First-principles data

When HfRuN₂ (#187) is calculated with rVV10 (remark: doubtful), the mean Fermi velocity is 2.679 10⁵ m/s. We ran PBEsol+SOC on AuCu3-type YIn3 (Pm-3m) (remark: doubtful) and found that its mean Fermi velocity is 7.164 10⁵ m/s. When PbSnNCl (#160) is calculated with PW91 (remark: doubtful), the mean Fermi velocity is 4.768 10⁵ m/s. When ordered Hf₀.₅Zr₀.₅N (#187) (+0.8% biaxial strain in the (0001) plane) is calculated with DFT (PBEsol) (remark: doubtful), the mean Fermi velocity is 4.753 10⁵ m/s. We ran AM05 on NiAl₂ (#164) (+1% biaxial strain in the (0001) plane) (remark: doubtful) and found that its mean Fermi velocity is 5.776 10⁵ m/s. We ran LAK on Ag (Im-3m) and found that its mean Fermi velocity is 14.84 10⁵ m/s. When Cu₂BiCl (#160) is calculated with DFT (PBE) (remark: doubtful), the mean Fermi velocity is 7.559 10⁵ m/s. We ran optB88-vdW on AgCuF₂ (#123) and found that its mean Fermi velocity is 1.723 10⁵ m/s. We ran r2SCAN meta-GGA on HfMoN₂ (#164) (+0.75% uniaxial strain along [1-100]) (remark: doubtful) and found that its mean Fermi velocity is 3.579 10⁵ m/s. When RuRh (#166) (-1.5% biaxial strain in the (11-20) plane) is calculated with DFT (PBEsol), the mean Fermi velocity is 6.151 10⁵ m/s. When Cu₃Sn (#187) is calculated with DFT (PBEsol) (remark: doubtful), the mean Fermi velocity is 7.522 10⁵ m/s. We ran DFT (PBE) on cadmium (#225) (remark: doubtful) and found that its mean Fermi velocity is 14.28 10⁵ m/s. We ran DFT (PBE) on NaSn3 (Pm-3m) (+2.4% uniaxial strain along [001], other dimensions held) (remark: doubtful) and found that its mean Fermi velocity is 6.906 10⁵ m/s. We ran LDA (VWN) on NaHg₃ (#221) (on the lattice of NaPb3) (remark: doubtful) and found that its mean Fermi velocity is 8.228 10⁵ m/s. We ran r2SCAN+rVV10 on zirconium diselenide (#225) and found that its mean Fermi velocity is 3.297 10⁵ m/s, its elastic constant C11 is 181.1 GPa, its elastic constant C12 is 49.27 GPa and its elastic constant C44 is -4.82 GPa. We ran WC+SOC on ordered AlP₀.₅Sb₀.₅ (#166) (remark: doubtful) and found that its mean Fermi velocity is 10.13 10⁵ m/s. When WMn₂Sn (#225) (+3.6% biaxial strain in the (001) plane) is calculated with DFT (PBE), the mean Fermi velocity is 2.389 10⁵ m/s, the energy relative to the unstrained cell is 42.28 meV/atom and the mean in-plane stress, positive in tension is 12.82 GPa. We ran DFT (PBE) on hafnium nitride (#194) (-1% biaxial strain in the (0001) plane) (remark: doubtful) and found that its mean Fermi velocity is 5.070 10⁵ m/s. We ran DFT (PBEsol) on CoGe (Pm-3m) (on the lattice of RuGe) and found that its mean Fermi velocity is 4.802 10⁵ m/s and its largest spin moment on one atom is 0.930 μB. We ran DFT (PBEsol) on Cd₃Al (#123) (remark: doubtful) and found that its mean Fermi velocity is 10.12 10⁵ m/s. When TaMoCN (P3m1) is calculated with DFT (PBE) (remark: doubtful), the mean Fermi velocity is 3.620 10⁵ m/s. When CrFeCoZn (#216) is calculated with DFT (PBEsol), the mean Fermi velocity is 1.085 10⁵ m/s, the spin polarisation near the Fermi level is 38.41 % and the largest spin moment on one atom is 2.530 μB. When CsCl-type lithium auride is calculated with WC (remark: doubtful), the mean Fermi velocity is 11.13 10⁵ m/s. We ran DFT (PBE) on CaMgSn₂ (#123) (on the lattice of CaZnSn2) (remark: doubtful) and found that its mean Fermi velocity is 6.817 10⁵ m/s. We ran DFT (PBEsol) on L12 Ni₃Fe (remark: doubtful) and found that its mean Fermi velocity is 3.199 10⁵ m/s. When GaBNSb (Pmm2) is calculated with RPBE (remark: doubtful), the mean Fermi velocity is 7.979 10⁵ m/s. We ran r2SCAN meta-GGA on L11 NiCu (R-3m) and found that its mean Fermi velocity is 3.975 10⁵ m/s. When TiMoN₂ (#164) (at 15 GPa) is calculated with LAK (remark: doubtful), the mean Fermi velocity is 3.635 10⁵ m/s. We ran DFT (PBEsol) on CoCuAl (#107) (on the lattice of CoAgAl) and found that its mean Fermi velocity is 3.251 10⁵ m/s, its Drude plasma energy (mean over directions) is 4.059 eV, its Drude plasma energy (in the basal plane) is 4.025 eV, its Drude plasma energy (along c) is 4.126 eV, its resistivity times mean free path, ρλ (mean over directions) is 12.42 10⁻¹⁶ Ω m² and its resistivity times mean free path, ρλ (in the basal plane) is 12.03 10⁻¹⁶ Ω m². We ran DFT (PBE) on MnFeCo₂ (#10) and found that its mean Fermi velocity is 2.696 10⁵ m/s, its spin polarisation near the Fermi level is -5.37 % and its largest spin moment on one atom is 2.618 μB. When B2 AlRh (Pm-3m) (on the lattice of MnRh) is calculated with r2SCAN+rVV10 (remark: doubtful), the mean Fermi velocity is 5.304 10⁵ m/s. When CdSnTe₂ (#99) is calculated with LDA (VWN) (remark: doubtful), the mean Fermi velocity is 4.586 10⁵ m/s.